First-principles data

With HSE06 on r2SCAN geometries, we obtain for a Ga atom (bonded to 5 O; 2.99 Å from the defect) at an O vacancy (charge 0; the missing O was bonded to 2 Ga and 1 Zn; nearest metals Ga at 1.1 Å, Zn at 2.1 Å, Ga at 2.8 Å, Ga at 3.0 Å and Ga at 3.2 Å) in amorphous-phase InGaZnO$_4$ (remark: such values missed their lab check; a learned potential made the glass) a NQCC C_Q for Ga-71 of -16.3 MHz.